Compound & Case & Method & Remark & NQCC C_Q for ¹⁷O [MHz] \\
\hline
InGaZnO$_{4}$ in the amorphous state & O atom (bonded to 1 In, 2 Ga and 1 Zn; 3.80 Å from the defect) at an O vacancy holding one H (charge +1; as H on metal; the missing O was bonded to 1 In, 1 Ga and 1 Zn; nearest metals In at 1.9 Å, Ga at 2.3 Å, Zn at 2.4 Å, In at 2.8 Å and In at 3.4 Å) & LAK on r2SCAN geometries & such values missed their lab check; a learned potential made the glass & -2.24 \\